Compound, Symmetry, Case, Functional, Remark, net spin within the atom's Voronoi cell [electrons]
4H-SiC, -, "defect pair of the F interstitial and a N atom occupying a C lattice site, 4H polytype, charge +1, spin 1/2, on the quasi-cubic site of C, about Cs symmetry, nucleus: C with 4 Si at 1.87 to 1.91 Å, 2.55 Å from the atom with the most spin, mean of 2 alike", r²SCAN on HSE06 geometries, this charge is never the stable one, 0.075
diamond cubic Si, Fd-3m, "As on Si's site next to Zn on Si's site, charge 0, spin 1/2, about Cs symmetry, nucleus: Si with 3 Si at 2.33 to 2.36 Å and 1 Zn at 2.41 Å, with the most spin, mean of 2 alike", r²SCAN on HSE06 geometries, -, 0.142
beta-Si3N4, -, "Ta interstitial, charge +1, spin 1, about S6 symmetry, nucleus: Si with 4 N at 1.71 to 1.77 Å, 2.82 Å from the atom with the most spin, mean of 6 alike", DD-PBE0 on HSE06 geometries, -, 0.017
monoclinic HfO2, -, "missing Hf atom, charge -1, spin 1/2, about C1 symmetry, nucleus: Hf with 7 O at 2.04 to 2.36 Å, 3.3 Å from the atom with the most spin", DD-PBE0 on HSE06 geometries, the state is in doubt, -0.001
corundum (Al2O3), -, "defect pair of the H interstitial and a Si atom occupying an Al lattice site, charge +1, spin 1/2, about C1 symmetry, nucleus: Si with 6 O at 1.76 to 1.88 Å, part of the defect, 3.61 Å from the atom with the most spin", r²SCAN on HSE06 geometries, this charge is never the stable one, 0.003
α-quartz SiO2, P3221, "Ge on Si's site next to interstitial O, charge +1, spin 1/2, about C1 symmetry, nucleus: Si with 4 O at 1.61 to 1.64 Å, 3.22 Å from the atom with the most spin", r²SCAN on HSE06 geometries, -, 0.000